Calculated properties

- HfPt2In3 [R3m]: r2SCAN meta-GGA enthalpy of formation -0.70 eV per atom
- Sr2AlS3 [Cm]: r2SCAN meta-GGA atomic volume 27.1 A^3/atom